DFT results

B20 CoGe in P213, (001) surface, 9.3 Å film / optB86b-vdW (remark: doubtful: it includes the strain energy of another functional's geometry) / surface energy γ 1.64 J/m^2
MgGePAs in R3m, (11-20) facet, 8.0 Å film / PET-OMat-S (machine-learned potential) / surface energy γ 0.31 J/m^2
fcc Cu, (110) facet, 13.9 Å film / EAM (force field) / surface energy γ 1.48 J/m^2; vs measured: Cu (Fm-3m): mean surface energy 1.65 J/m² (solid-vapour)
V<sub>2</sub>MoRu in Fm-3m, (110) facet, 6.4 Å film / r2SCAN / surface energy γ 3.07 J/m^2
W2MoSi6 in C222, (001) surface, 19.8 Å film / PBE (remark: doubtful: it includes the strain energy of another functional's geometry) / surface energy γ 2.02 J/m^2
Ti<sub>2</sub>Ag in I4/mmm, (001) facet, 17.8 Å film / PBE / surface energy γ 2.96 J/m^2
LiAgTa2Te6 in C2/m, (010) surface, 5.5 Å film / PET-OMAD-S (machine-learned potential) / surface energy γ 0.81 J/m^2
fcc Ir in Fm-3m, (001) facet, 15.3 Å film / MEAM (force field) / surface energy γ 2.91 J/m^2
TiTa<sub>2</sub>N<sub>3</sub> in I4/mmm, (001) facet, 13.0 Å film / vdW-DF-cx (remark: doubtful: it includes the strain energy of another functional's geometry) / surface energy γ 1.55 J/m^2
CoZnOS in P3m1, (11-20) facet, 3.4 Å film / LDA (remark: doubtful: it includes the strain energy of another functional's geometry) / surface energy γ 0.56 J/m^2
rock-salt ZrN, (110) facet, 8.0 Å film / PET-OMat-S (machine-learned potential) / surface energy γ 2.27 J/m^2
stishovite (SiO<sub>2</sub>) in P4<sub>2</sub>/mnm, (100) facet, 4.2 Å film / r2SCAN+rVV10 (remark: doubtful: it includes the strain energy of another functional's geometry) / surface energy γ 1.60 J/m^2; vs measured: SiO2 (amorphous): mean surface energy 0.26 J/m² (siloxane (Si-O-Si) surface)
Al<sub>6</sub>As<sub>4</sub>SbP in Cm, (010) facet, 18.4 Å film / LDA (remark: doubtful: it includes the strain energy of another functional's geometry) / surface energy γ 0.93 J/m^2
CaMnCoP<sub>2</sub> in I-4m2, (100) facet, 7.6 Å film / rev-vdW-DF2 (remark: doubtful: it includes the strain energy of another functional's geometry) / surface energy γ 2.04 J/m^2
PtNiGe<sub>2</sub> in Pmc2<sub>1</sub>, (010) facet, 18.2 Å film / PBE / surface energy γ 1.57 J/m^2
NbWSi<sub>4</sub> in C2/m, (100) facet, 16.0 Å film / PET-MAD-S 1.6 (machine-learned potential) / surface energy γ 2.03 J/m^2